{"compound": "Si(110), with one H on each top Si atom versus amorphous SiO2 with 4.1 OH per nm²", "system": "initial uptake of methylsilane with no inhibitor, precursor at 10 Pa", "method": "transition-state theory on HSE06-D3(BJ)//r2SCAN+rVV10 (no better than guessing on published processes)", "remark": "r2SCAN+rVV10 missed its lab check on sticking probabilities; first steps on ideal surfaces, not a film's selectivity; one patch of a glass that a learned potential made; the slab has a lower form; this approach missed its lab check on selectivity; uptake on H-terminated Si(110) may be too low", "log10 of the uptake rate on H-terminated Si(110) over that on SiO2 (400 °C)": -7.6, "log10 of the uptake rate on H-terminated Si(110) over that on SiO2 (500 °C)": -6.4, "log10 of the uptake rate on H-terminated Si(110) over that on SiO2 (600 °C)": -5.5}